At the PBE0@PBE level, hexagonal MoSeTe (P-6m2) (biaxially strained by +2% in the (0001) plane, cell otherwise fixed) shows a calculated band-gap energy of 1.5 eV. According to HSE06, cubic ZrOSe (P213) has a calculated band-gap energy of 3.0 eV.